Computed values

Formula, System, Theory, Remark, (+3/+1) charge transition level above the a-InGaZnO₄ VBM [eV]
"nitrogen substituting for oxygen near the interface of amorphous SiO₂ on amorphous InGaZnO₄, model 2", "3.5 Å deep in a-InGaZnO₄, measured from interface 1", TASK, one site in one model; a metastable level in HSE06; includes a wider rearrangement of the stack; an unsure charge correction; the same calculation in HSE06 missed its lab check, 1.46